Calculated properties

A Ga atom (bonded to 4 O; 2.68 Å from the defect) at interstitial H (charge +1; as a hydroxyl; nearest metals Zn at 2.4 Å, Zn at 2.5 Å, In at 2.7 Å, Ga at 2.7 Å and Zn at 2.8 Å) in a-InGaZnO4 obtained at a quenching rate of 3 K ps⁻¹ was studied in r2SCAN (remark: not checked against measurements; a learned potential made the glass; includes a lasting rearrangement of the glass; without the cell's charged background, about 0.2 eV higher per unit of positive charge; with the core hole its sign may differ), where its initial-state Ga 1s binding-energy shift (relative to its element's mean in the defect-free film) equals 0.28 eV and its initial-state Ga 1s binding-energy shift (relative to the same atom without the defect) equals -0.01 eV.